Simulation summary

ωB97X-D3(BJ) predicts that gaseous MoO2Cl2(AsH3)⁺ (doublet, cation of: (arsine)dichlorodioxomolybdenum) has a length of the shortest bond between central Mo and ligand O of 1.643 Å, a maximum Mo–O distance (central atom to ligand) of 1.714 Å, a Mo–Cl distance (center to ligand) of 2.201 Å, a d(Mo–As) of 3.752 Å, an As-Mo-Cl bond angle (min.) of 119 deg and a maximum As–Mo–Cl valence angle of 121 deg. ωB97X-D3(BJ) gives gaseous MoO2FCl⁺ (doublet, cation of: chlorofluorodioxomolybdenum) a length of the shortest bond between central Mo and ligand O of 1.638 Å, a maximum Mo–O distance (central atom to ligand) of 1.794 Å, a d(Mo–F) of 1.786 Å, a d(Mo–Cl) of 2.161 Å, a Cl–Mo–F angle of 113 deg and a Cl-Mo-O bond angle (min.) of 109 deg. PBE0-D3(BJ) predicts that gaseous MoO2(OEt)2 has a shortest center-to-ligand Mo-O distance of 1.680 Å, a longest molybdenum-oxygen distance from centre to ligand of 1.857 Å, an IAO net atomic charge on the central molybdenum atom of 1.81 e and a q(Mo) of the central atom from Bader analysis of 2.71 e.